Simulation summary

[r2SCAN] Ga2Si2O7 (space group C2/c): ε(0) = 7.4
[r²SCANh] PbMg₇Hg₈O₁₆ (space group C2/m, no. 12): ε(0) = 9.3
[r²SCAN+U] CaNiTeO₆ (space group P312, no. 149): ε(0) = 10.2
[HSE06] YBiO3 (space group R3c): ε(0) = 14.8